* In$_{3}$P$_{2}$Sb in C222$_{1}$: DFT-PBEsol formation energy per atom -0.13 eV atom⁻¹